Computed values

Cs2NaPuBr5 (Cmc21, No. 36) by r²SCAN+U -> average Bader volume per Cs atom 39.7 Å³, average Bader volume per Na atom 10.8 Å³, average Bader volume per Pu atom 26.3 Å³, average Bader volume per Br atom 45.8 Å³
SrBi2O6 (P63/mcm, No. 193) by r2SCAN -> average Bader volume per Sr atom 18.9 Å³, average Bader volume per Bi atom 12.8 Å³, average Bader volume per O atom 16.9 Å³
YPt5 (Cmmm, No. 65) by r2SCAN -> average Bader volume per Y atom 11.9 Å³, average Bader volume per Pt atom 17.6 Å³
NdY3S6 (P21/m, No. 11) by r2SCAN -> average Bader volume per Nd atom 18.9 Å³, average Bader volume per Y atom 14.5 Å³, average Bader volume per S atom 29.3 Å³
BaMg2Ga2N4 (Cm) by r2SCAN -> average Bader volume per Ba atom 21.8 Å³, average Bader volume per Mg atom 5.3 Å³, average Bader volume per Ga atom 10.1 Å³, average Bader volume per N atom 16.9 Å³
Sc2FeRhGa4 (Amm2, No. 38) by r2SCAN -> average Bader volume per Sc atom 11.5 Å³, average Bader volume per Fe atom 16.1 Å³, average Bader volume per Rh atom 21.0 Å³, average Bader volume per Ga atom 17.6 Å³
ZnGa12Al6 (R-3, No. 148) by r2SCAN -> average Bader volume per Zn atom 15.4 Å³, average Bader volume per Ga atom 19.7 Å³, average Bader volume per Al atom 14.2 Å³
NbVW (P4/nmm, No. 129) by r2SCAN -> average Bader volume per Nb atom 15.5 Å³, average Bader volume per V atom 11.7 Å³, average Bader volume per W atom 19.8 Å³
Tl5Cu14Se10 (C2/m, No. 12) by r2SCAN -> average Bader volume per Tl atom 30.0 Å³, average Bader volume per Cu atom 12.8 Å³, average Bader volume per Se atom 25.3 Å³
Sc2HfNiIr2Al3 (Amm2, No. 38) by r2SCAN -> average Bader volume per Sc atom 10.4 Å³, average Bader volume per Hf atom 13.4 Å³, average Bader volume per Ni atom 26.0 Å³, average Bader volume per Ir atom 30.1 Å³, average Bader volume per Al atom 9.4 Å³
SrRhPdBi2 (P21/m, No. 11) by r²SCAN+rVV10 -> average Bader volume per Sr atom 20.0 Å³, average Bader volume per Rh atom 23.8 Å³, average Bader volume per Pd atom 22.8 Å³, average Bader volume per Bi atom 27.7 Å³
AgMo3O4(PO4)3 (P-1, No. 2) by r²SCAN+U -> average Bader volume per Ag atom 18.8 Å³, average Bader volume per Mo atom 10.0 Å³, average Bader volume per P atom 2.7 Å³, average Bader volume per O atom 15.3 Å³
Y2Rh5ZnGe2 (P4/mbm, No. 127) by r2SCAN -> average Bader volume per Y atom 14.0 Å³, average Bader volume per Rh atom 19.3 Å³, average Bader volume per Zn atom 13.8 Å³, average Bader volume per Ge atom 13.3 Å³
Hf2TiAlC (P4/mmm, No. 123) by r2SCAN -> average Bader volume per Hf atom 16.0 Å³, average Bader volume per Ti atom 11.8 Å³, average Bader volume per Al atom 24.9 Å³, average Bader volume per C atom 14.1 Å³
Ra2HgSb2 (Ibam) by r²SCAN+rVV10 -> average Bader volume per Ra atom 35.9 Å³, average Bader volume per Hg atom 26.2 Å³, average Bader volume per Sb atom 51.6 Å³
K6Sn3As5 (Pmmn, No. 59) by r²SCAN+rVV10 -> average Bader volume per K atom 22.8 Å³, average Bader volume per Sn atom 30.4 Å³, average Bader volume per As atom 40.1 Å³
Cu4Ag3Au2 (C2/m) by r2SCAN -> average Bader volume per Cu atom 11.9 Å³, average Bader volume per Ag atom 15.8 Å³, average Bader volume per Au atom 19.1 Å³
Lu2Ti2O7 (P21, No. 4) by r2SCAN -> average Bader volume per Lu atom 11.6 Å³, average Bader volume per Ti atom 6.9 Å³, average Bader volume per O atom 12.5 Å³
Nb2V4Ge3C3 (C2/c, No. 15) by r2SCAN -> average Bader volume per Nb atom 12.6 Å³, average Bader volume per V atom 9.1 Å³, average Bader volume per Ge atom 18.7 Å³, average Bader volume per C atom 11.1 Å³
Li4Sc3PuS8 (R-3m) by r2SCAN -> average Bader volume per Li atom 3.8 Å³, average Bader volume per Sc atom 10.2 Å³, average Bader volume per Pu atom 19.0 Å³, average Bader volume per S atom 29.6 Å³
LiTaF6 (Fm-3m, No. 225) by r2SCAN -> average Bader volume per Li atom 3.0 Å³, average Bader volume per Ta atom 8.6 Å³, average Bader volume per F atom 16.1 Å³
Ti2CTe (R3m, No. 160) by r2SCAN -> average Bader volume per Ti atom 9.8 Å³, average Bader volume per C atom 14.7 Å³, average Bader volume per Te atom 26.2 Å³
BaAu2Sb2 (P4/nmm, No. 129) by r²SCAN+rVV10 -> average Bader volume per Ba atom 26.9 Å³, average Bader volume per Au atom 26.0 Å³, average Bader volume per Sb atom 26.5 Å³
NaCoFeF6 (P-31c) by r²SCAN+U -> average Bader volume per Na atom 8.3 Å³, average Bader volume per Co atom 9.3 Å³, average Bader volume per Fe atom 7.3 Å³, average Bader volume per F atom 15.0 Å³